Computed values

- HZO [No. 7], Si-W pair (Si<sub>Hf</sub>–W<sub>Hf</sub>), polar orthorhombic phase, Hf and Zr in alternate (001) planes, charge -1, spin 3/2, about C1 symmetry, nucleus: Si with 4 O at 1.65 to 1.68 Å, part of the defect, 3.91 Å from the atom with the most spin: HSE06 hybrid DFT N↑ − N↓ in the atom's Voronoi cell 0.001 electrons
- HfSiO4 [I41/amd], Al on Si's site next to B on Si's site, charge -1, spin 1/2, about Cs symmetry, nucleus: Hf with 8 O at 2.07 to 2.31 Å, 2.31 Å from the atom with the most spin: DD-PBE0 on HSE06 geometries N↑ − N↓ in the atom's Voronoi cell -0.007 electrons
- β-silicon nitride [No. 176], C-Si pair (C<sub>N</sub>–Si<sub>N</sub>), charge +1, spin 1/2, on the N site with 3 Si at a mean 1.73 Å and the N site with 3 Si at a mean 1.73 Å, about C1 symmetry, nucleus: Si with 1 C at 1.88 Å and 3 Si at 2.21 to 2.32 Å, part of the defect and with the most spin: HSE06 hybrid DFT (remark: this charge is never the stable one) N↑ − N↓ in the atom's Voronoi cell 0.321 electrons, s contribution to the site's PAW-sphere spin magnetisation 0.001 electrons, PAW-sphere p spin population of the atom 0.161 electrons, atomic d spin population ρ<sub>d</sub> (PAW sphere) 0.013 electrons
- diamond cubic silicon [No. 227], interstitial Cu (Cu<sub>i</sub>), charge 0, spin 1/2, about Td symmetry, nucleus: Si with 4 Si at 2.35 to 2.36 Å, 4.78 Å from the atom with the most spin, mean of 4 alike: PBEsol on HSE06 geometries (remark: probably depends on the cell's size) N↑ − N↓ in the atom's Voronoi cell 0.025 electrons
- baddeleyite-type hafnium oxide, Al-Si pair (Al<sub>Hf</sub>–Si<sub>Hf</sub>), charge 0, spin 1/2, about C1 symmetry, nucleus: Hf with 7 O at 2.03 to 2.32 Å, 2.14 Å from the atom with the most spin: DD-PBE0 on HSE06 geometries (remark: a lower, rearranged state exists) N↑ − N↓ in the atom's Voronoi cell -0.004 electrons
- zinc-blende GaAs [F-43m], Pd on Ga's site, charge 0, spin 3/2, about Td symmetry, nucleus: Ga with 4 As at 2.45 Å, 6.94 Å from the atom with the most spin, mean of 12 alike: HSE06 hybrid DFT (remark: the ground state is unsure) N↑ − N↓ in the atom's Voronoi cell -0.001 electrons, PAW-sphere p spin population of the atom -0.001 electrons
- cubic indium oxide, Hf-Mg pair (Hf<sub>In</sub>–Mg<sub>In</sub>), charge +1, spin 1/2, on the In site with 6 O at a mean 2.18 Å and the In site with 6 O at a mean 2.19 Å, about C1 symmetry, nucleus: Hf with 6 O at 2.04 to 2.18 Å, part of the defect, 4.98 Å from the atom with the most spin: PBEsol on HSE06 geometries N↑ − N↓ in the atom's Voronoi cell 0.000 electrons
- wurtzite GaN [P63mc], Cd on Ga's site next to F on N's site, charge 0, spin 1/2, about C1 symmetry, nucleus: Cd with 3 N at 2.15 to 2.18 Å and 1 F at 2.36 Å, part of the defect, 3.13 Å from the atom with the most spin: DD-PBE0 on HSE06 geometries (remark: this charge is never the stable one) N↑ − N↓ in the atom's Voronoi cell 0.109 electrons
- zinc-blende InP [F-43m], Na on In's site, charge -1, spin 1/2, about C3v symmetry, nucleus: In with 4 P at 2.55 to 2.57 Å, 2.56 Å from the atom with the most spin, mean of 3 alike: r²SCAN on HSE06 geometries N↑ − N↓ in the atom's Voronoi cell -0.005 electrons
- 4H-silicon carbide [No. 186], C-Mg pair (C<sub>Si</sub>–Mg<sub>Si</sub>), 4H polytype, charge 0, spin 1, on the hexagonal site of Si and the quasi-cubic site of Si, about C1 symmetry, nucleus: Si with 4 C at 1.82 to 1.89 Å, 1.86 Å from the atom with the most spin: PBEsol on HSE06 geometries (remark: the ground state is unsure) N↑ − N↓ in the atom's Voronoi cell 0.017 electrons
- zinc-blende gallium phosphide, substitutional Cr impurity at the Ga site (Cr<sub>Ga</sub>), charge 0, spin 3/2, about C3v symmetry, nucleus: P with 4 Ga at 2.35 to 2.36 Å, 5.9 Å from the atom with the most spin, mean of 3 alike: r²SCAN on HSE06 geometries N↑ − N↓ in the atom's Voronoi cell 0.005 electrons
- cassiterite (tin dioxide), substitutional Pd impurity at the Sn site (Pd<sub>Sn</sub>), charge +1, spin 1/2, about C2v symmetry, nucleus: Sn with 6 O at 2.06 to 2.09 Å, 4.87 Å from the atom with the most spin, mean of 4 alike: r²SCAN on HSE06 geometries N↑ − N↓ in the atom's Voronoi cell 0.000 electrons
- anatase (titanium dioxide), substitutional Co impurity at the Ti site (Co<sub>Ti</sub>), charge 0, spin 1/2, about C2v symmetry, nucleus: Co with 6 O at 1.77 to 1.92 Å, part of the defect and with the most spin: PBEsol on HSE06 geometries (remark: a lower, rearranged state exists) N↑ − N↓ in the atom's Voronoi cell 0.716 electrons
- C [Fd-3m], Pd on C's site, charge +1, spin 1/2, about C3v symmetry, nucleus: C with 4 C at 1.52 to 1.55 Å, 5.44 Å from the atom with the most spin, mean of 3 alike: r²SCAN on HSE06 geometries N↑ − N↓ in the atom's Voronoi cell 0.008 electrons
- alpha-Al2O3 [R-3c], interstitial Ru, charge +1, spin 1/2, about Ci symmetry, nucleus: Ru with 6 O at 2.08 to 2.23 Å and 2 Al at 2.23 to 2.24 Å, part of the defect and with the most spin: DD-PBE0 on HSE06 geometries N↑ − N↓ in the atom's Voronoi cell 0.778 electrons
- zinc-blende SiGe, Sn-vacancy pair (Sn<sub>Ge</sub>–V<sub>Si</sub>), an ordered alloy, charge -1, spin 1/2, about Cs symmetry, nucleus: Si with 4 Ge at 2.39 to 2.41 Å, 2.41 Å from the atom with the most spin, mean of 2 alike: r²SCAN on HSE06 geometries (remark: sensitive to the k-mesh) N↑ − N↓ in the atom's Voronoi cell 0.032 electrons